Simulation summary

compound & system & method & remark & ¹⁷O quadrupole coupling constant (C_Q) [MHz] \\
\hline
low-density amorphous structure of InGaZnO4 at 5.24 grams per cubic centimetre & O atom (bonded to 1 In, 1 Ga and 1 Zn; to 1 In, 1 Ga and 2 Zn without the defect; 3.34 Å from the defect) at interstitial H (charge +1; as a hydroxyl; nearest metals In at 2.6 Å, Zn at 2.6 Å, Ga at 2.7 Å, In at 2.8 Å and Zn at 2.8 Å) & HSE06 on r2SCAN geometries & such values missed their lab check; a learned potential made the glass & 4.51 \\